When the (07-72) surface of Zr6Ru6OsAl (R-3) is calculated with r2SCAN meta-GGA, the surface energy γ is 2.56 J/m².
When Sc2NF (P6_3/mmc, No. 194) is calculated with r2SCAN meta-GGA, the shear modulus is 46 GPa and the Young's modulus E is 122 GPa.
When the (10-11) surface of NbP (P63/mmc) is calculated with r2SCAN meta-GGA, the electron work function is 3.84 eV.
When Zr2Pd2CuAu3 (P2_1/m, No. 11) is calculated with r2SCAN meta-GGA, the net spin moment is 0.00 μB/atom.
We ran r2SCAN, against HSE06's band edges on the hydrogen interstitial (H_i) in InAlAs2 (Pna2_1, No. 33) and found that its donor level below the CBM is 0.69 eV, its deepest defect energy level (above the VBM or below the CBM, whichever is closer) is 0.69 eV, its EA − EV is 0.91 eV and its H⁺ interstitial formation energy at the valence band edge is 1.08 eV.
When Mg8Hg22BeRhSe32 (P1, No. 1) is calculated with r2SCAN+rVV10, the net spin moment is 0.00 μB/atom.
We ran r2SCAN+rVV10 on HgZn3S4 (P6_3mc, No. 186) and found that its atomic volume is 20.8 Å3/atom.
We ran r2SCAN+rVV10 on La2IrSi3 (C222_1, No. 20) and found that its atomic volume is 21.4 Å3/atom.
When Ba2BiVO6 (Cmc2_1, No. 36) is calculated with HSE06 hybrid DFT, the calculated band-gap energy is 4.03 eV.
We ran r2SCAN+rVV10 on KB2C4N (P-1, No. 2) and found that its ρ is 1.97 g/cm^3, its signed distance to the hull of all other phases (positive above) is 40 meV per atom and its cohesive energy is 6.58 eV per atom.
When HoIrGe (Pnma, No. 62) is calculated with r2SCAN meta-GGA, the formation energy from the elements is -1.04 eV per atom.
We ran r2SCAN+rVV10 on Ca2Pb2MgSnTe6(111) surface (C2/m, No. 12) and found that its surface energy γ is 0.46 J/m².